DFT results

According to r2SCAN, Y on La's site in hexagonal La2O3 (P-3m1) (charge 0) (remark: such values missed their lab check, which had only other elements) has an initial-state La 3d core-level binding energy shift relative to the pristine crystal, averaged over 5 atoms at 3.8 Å from the defect center (lower value of 2 inequivalent site types at that distance) of -0.08 eV, an initial-state chemical shift of the lanthanum 3d binding energy, referenced to the perfect lattice, for the atom with the higher value of 2 distinct kinds lying 3.8 Å from the centre of the defect of -0.05 eV and an initial-state ΔBE(La 3d) vs. defect-free crystal (single atom at r = 3.9 Å from defect center) of 0.02 eV.